Ag3NiF6 in P2_1/c / r2SCAN+U / modulus of elasticity in shear: 15.3 GPa / modulus of elasticity in tension: 43.0 GPa / Poisson's ratio (μ): 0.41 / ρ: 6.16 g/cm^3 / bulk modulus under hydrostatic loading: 75.9 GPa / elastic anisotropy (universal index): 1.5